crystal & symmetry & system & method & computed energy band gap [eV] \\
\hline
monoclinic AlGa$_{2}$P$_{3}$O$_{12}$ & C2 & uniaxial strain ∥ [010]: +3%, transverse dimensions constant & HSE06@PBE & 6.5 \\